First-principles data

Compound & Symmetry & System & Functional & True shear stress at a shear strain of 21% [GPa] & True shear stress at a shear strain of 24.5% [GPa] \\
\hline
aluminum nitride (AlN) & No. 186 & ordered substitutional alloy with In occupying 1/8 of the Al sites, WZ structure, P3m1 Al$_{7}$InN$_{8}$ cell, charge state q = 0, (10$\bar{1}$0)[$\bar{1}$2$\bar{1}$0] shear loading, other σ$_{ij}$ = 0 & PBEsol & 15.6 & 15.2 \\